HSE06 run on Pb(N3)Br in Pnma finished: theoretical least direct gap = 3.83 eV
PBEsol, quasi-harmonic to first order run on La4Sb3 in I-43d finished: mean linear thermal expansion from 300 to 1000 K by PBEsol = 11.4 10⁻⁶/K, mean linear thermal expansion at 300 K by PBEsol = 10.9 10⁻⁶/K, mean Grüneisen parameter at 300 K by PBEsol = 1.45, thermal pressure coefficient at 300 K by PBEsol = 1.93 MPa/K
r2SCAN run on KSm2Hg2Tl in P4/mmm finished: volume = 29.9 Å³/atom
G0W0 from r²SCAN run on Na4BaAs2 in R-3m, start: r²SCAN finished: least direct gap by G0W0 from r2SCAN = 1.67 eV, excess of the least direct gap over the band gap by G0W0 from r2SCAN = 0.03 eV
r²SCAN+D4 run on Ta2O3BrCl3 in C2/m finished: density = 4.78 g/cm³, energy above competing phases = 11 meV/atom
optB86b-vdW run on CdI2-type MgI2 finished: density = 4.50 g/cm³, energy above competing phases = -604 meV/atom; vs experiment: density 4.496 g/cm³ (calculated X-ray density)
PBE run on PdSn in Pm-3m, wavelength: 633, thickness: 10 finished: chroma C* = 12, share of sunlight that a flat surface absorbs = 28 %, share of daylight that a film 10 nm thick passes = 37 %, width of the hyperbolic range of photon energy = 0.00 eV
r2SCAN run on KNO in P21/m finished: static permittivity = 6.0